Sc2SbSe (Pnma), (100) surface, 6.8 Å film by SevenNet-0 (machine-learned potential) -> surface formation energy 1.00 J m⁻²
tetragonal Zn2SeTe(1 1 0) surface (I-42d, no. 122), 14.5 Å film by HSE -> surface formation energy 0.31 J m⁻²
hexagonal Laves phase Ru2Y(10-10) surface, 9.0 Å film by r²SCAN -> surface formation energy 1.99 J m⁻²
tetragonal Al3Nb5(1 0 1) surface (I4/mcm, no. 140), 6.8 Å film by r²SCAN -> surface formation energy 2.27 J m⁻²
monoclinic GaAgSTe(0 1 0) surface (Cc, no. 9), 4.2 Å film by r²SCAN -> surface formation energy 0.26 J m⁻²
Zr2Ni2GaSb (I-42d), (110) surface, 6.3 Å film by GGA-PBEsol -> surface formation energy 2.02 J m⁻²
CoNi2 (C2/c), (100) surface, 8.0 Å film by MACE-MPA-0 (machine-learned potential) -> surface formation energy 2.17 J m⁻²
tetragonal Pt2YMg(1 1 0) surface (P4/mmm, no. 123), 9.8 Å film by PET-MAD-S 1.6 (machine-learned potential) -> surface formation energy 1.06 J m⁻²
hcp Sn (P63/mmc), (10-11) surface, 10.2 Å film by r²SCAN (remark: doubtful: it includes the strain energy of another functional's geometry) -> surface formation energy 0.31 J m⁻²; vs experiment: Sn (I41/amd): mean surface energy 0.68 J/m² (solid at melting point)
monoclinic Pd2La2Mg3(1 0 0) surface (C2/m, no. 12), 9.6 Å film by mBEEF (remark: doubtful: it includes the strain energy of another functional's geometry) -> surface formation energy 0.96 J m⁻²
NbV4W5 (P4/mmm), (110) surface, 4.4 Å film by r²SCAN+SOC (remark: doubtful: it includes the strain energy of another functional's geometry) -> surface formation energy 3.10 J m⁻²
Pd2Au2Al (I4/mmm), (101) surface, 8.6 Å film by GGA-PBEsol -> surface formation energy 1.66 J m⁻²